NaCuGa2O4 (P-6m2) was studied in r²SCAN (remark: doubtful), where its density of states within about 0.2 eV of the Fermi level equals 0.088 states/eV per atom.
Within MACE-MPA-0 (machine-learned potential), PdPtGe2 (palladium platinum germanide) (P4mm) is found to have a shear modulus (Hill average) of 35.79 GPa, a Young's modulus (Hill average) of 98.15 GPa and a Poisson's ratio (Hill average) of 0.371.
Within PBEsol+D3, AlInGa2O6 (aluminum indium gallium oxide) (P-3m1) (+1% (0001) biaxial strain) is found to have a theoretical band gap of 2.05 eV.
Within PET-OMat-S (machine-learned potential), ScGa2AlN4 (scandium gallium aluminum nitride) (P3m1) (+3.6% (0001) biaxial strain) is found to have an energy relative to the unstrained cell of 29.89 meV/atom and a mean in-plane stress, positive in tension of 10.20 GPa.
Within r²SCAN, CuAu-I-type Ga2SbAs is found to have a shear modulus (Hill average) of 38.60 GPa, a Young's modulus (Hill average) of 95.57 GPa, an elastic constant C11 of 117.7 GPa, an elastic constant C12 of 21.46 GPa and an elastic constant C13 of 42.47 GPa.
TaNb3N4 (tantalum niobium nitride) (P-6m2) (uniaxial strain ε = +0.75% along [0001]) was studied in PET-OMAD-S (machine-learned potential), where its volume equals 10.7 Å³ per atom.
Within PBE, layered hexagonal aluminium nitride (P63/mmc symmetry prior to optimization) is found to have a theoretical band gap of 3.42 eV. Experiment gives AlN (hexagonal, P63mc) a band gap of 6.0 eV.
Within rev-vdW-DF2, SnGeO2 (P4mm) is found to have a volume of 16.0 Å³ per atom.